formula & case & functional & remark & E$_{B}$(O 1s) − ⟨E$_{B}$(O 1s, defect-free film)⟩ [eV] \\
\hline
non-crystalline In-Ga oxide of metal composition In:Ga = 1:1 & O atom (of a hydroxyl; neighbours Ga at 1.92 Å (which has 4 O), In at 2.15 Å (4 O); H at 0.987 Å; 0.99 Å from the defect) at an O vacancy holding two H (charge +2; as one H on metal and a hydroxyl; the missing O was bonded to 3 In and 1 Ga; nearest metals In at 2.0 Å, In at 2.2 Å, Ga at 2.4 Å, In at 2.8 Å and In at 3.8 Å) & LAK ΔSCF on r²SCAN geometries & a learned potential made the glass; without the cell's charged background, about 0.2 eV higher per unit of positive charge & 1.78 \\